Calculated properties

According to GGA-PBEsol, L12 MnNi3 (space group Pm-3m) has a c44 of 146.2 GPa and a largest on-site spin moment of 3.063 Bohr magnetons. In experiments on it, the ordered moment is 3.15 μB (for Mn, atomically ordered alloy, approximate value). At the DFT-LDA level, PbGe5 (space group P21) (-2% biaxial strain in the (001) plane) shows a calculated bandgap of 0.00 eV.